Calculations on Ba3H2Sn (Cmcm) (gap: G0W0, wavelength: 1064, thickness: 500) with r2SCAN with independent particles and G0W0's gap, at long wavelengths yield a static refractive index in the independent-particle approximation of 3.41 and an independent-particle birefringence Δn in the long-wavelength limit of 0.166.